Calculated properties

Compound, Space group, Case, Functional, Remark, Result
indium gallium aluminum oxide (InGaAl2O6), R3, -, MACE-MPA-0 (machine-learned potential), without LO-TO splitting, ω_max(Γ) 672 cm^-1
gold indium phosphide (Au4InP), F-43m, -, MACE-MPA-0 (machine-learned potential), -, lowest optical-branch frequency at the BZ center (negative for an imaginary mode) -109.1 cm^-1
Ge1 O8 Si3, C2, -2.4% biaxial strain in the (001) plane, SCAN, -, cell volume per atom 13 Å^3/atom
barium calcium titanium oxide (BaCaTi2O6), P4/mmm, on the lattice of BaSrTi2O6, PBEsol, -, mean nearest-neighbor separation 2.114 Å; mean Ca-site bond distance (CN = 12) 2.738 Å
Ta2Nb2AsP3, Cm, +2.4% biaxial strain in the (010) plane, optB88-vdW, -, D(E) averaged from about 0.2 eV below to about 0.2 eV above EF 0.144 states/eV per atom; strain energy 17.69 meV atom⁻¹; mean in-plane normal stress in the tension-positive convention 6.963 GPa
palladium nickel tin silicide (PdNi3Sn2Si2), Pm, -1% biaxial strain in the (001) plane, PBEsol, -, largest Si–ligand distance in the first coordination shell 2.478 Å; out-of-plane strain normal to (001) 1.396 %
S3 Se1 Sn4, Imm2, "-3% uniaxial strain along [100], other dimensions held", LDA, -, strain energy 7.108 meV atom⁻¹; axial stress under uniaxial loading (tensile positive) -3.277 GPa
Cd2Bi, P6/mmm, -, r2SCAN, -, cell volume per atom 26 Å^3/atom